Computed values

The (110) surface of B2 CoAl (space group Pm-3m) (11.9 Å film) was studied in GGA-PBEsol, where its E_vac − EF equals 4.97 eV.

Within DFT-LDA, a neutral Sb-on-Ge antisite in a sheet of GeSb2Se2Te2 (28-atom cell) (remark: doubtful) is found to have an E_vac − EF of 4.21 eV.

Within GGA-PBEsol, a neutral Sb vacancy (site 3 of 3) in a sheet of BiSb3Te6 (20-atom cell) (remark: doubtful) is found to have an E_vac − EF of 5.05 eV.

Within GGA-PBE, δ-WN(11-20) (7.2 Å film) is found to have an E_vac − EF of 4.53 eV. As measured, WN (phase not stated) has a work function of 5 eV.

The (11-20) face of TaNbC2 (tantalum niobium carbide) (space group R-3m, rhombohedral) (7.8 Å film) was studied in DFT-LDA, where its E_vac − EF equals 4.24 eV.

The (010) surface of Ca2AgSi (space group Amm2) (3.9 Å film) was studied in DFT-LDA, where its E_vac − EF equals 2.46 eV.

CrB-type NiB(001) (7.4 Å film) was studied in GGA-PBE, where its E_vac − EF equals 5.10 eV.

Within r2SCAN meta-GGA, a slab cut parallel to the (001) plane of TiSi2 (titanium silicide) (about 7 Å thick) is found to have an E_vac − EF of 4.50 eV.

A neutral bismuth vacancy in a sheet of Bi2Sb2SeTe5 (20-atom cell) was studied in DFT-LDA (remark: doubtful), where its E_vac − EF equals 5.47 eV.

Within r2SCAN+D3(BJ), the (110) face of Lu-Au-Sn compound LuAuSn (space group F-43m, cubic) (11.6 Å film) is found to have an E_vac − EF of 4.15 eV.

Within GGA-PBEsol, the (010) face of Ag-Cu-Al compound AgCu4Al5 (space group Cm, monoclinic) (6.1 Å film) is found to have an E_vac − EF of 4.71 eV.

The (001) face of TaGaAs (tantalum gallium arsenide) (space group C2, monoclinic) (4.5 Å film) was studied in DFT-LDA, where its E_vac − EF equals 4.07 eV.